First-principles data

Calculations on the ligand transfer F* + NbCl5 → Cl* + NbFCl4, which hands Cl to a top Al atom (originally bonded to 6 F) on sixfold-coordinated site on the α-AlF₃ (011̄2) surface (1.92 nm² supercell) with ωB97M-V//r2SCAN+rVV10 (remark: not checked against measurements) yield an energy of the most strongly bound state found (relative to the separated reactants) of -2.11 eV and a reaction energy (from the most strongly bound state found to the separated products) of 2.14 eV.
With rev-vdW-DF2//r2SCAN+rVV10, we obtain for the ligand transfer F* + SiHCl(CH3)2 → Cl* + SiHF(CH3)2, which hands Cl to a top In atom (originally bonded to 6 F) on (011̄2) InF₃ surface (1.17 nm² supercell) (remark: not checked against measurements) an energy of the most strongly bound state found (relative to the separated reactants) of -1.13 eV and a reaction energy (from the most strongly bound state found to the separated products) of 0.43 eV.